Compound	Method	Formation energy [eV per atom]
MnP-type ZrTe	MACE-MPA-0 (machine-learned potential)	-0.9